DFT results

PtCoLa2Ge4 in Amm2, orthorhombic, (010) face, slab thickness = 6.4 Å by HSE06 → density of states within about 0.2 eV of the Fermi level 0.781 states/eV per atom
WNb in P4/nmm, tetragonal by HSE06 → density of states within about 0.2 eV of the Fermi level 0.546 states/eV per atom